Calculated properties

## Sc2Hf5Nb3C10 (space group P21/m, No. 11)
r²SCAN results
energy of formation: -0.92 eV per atom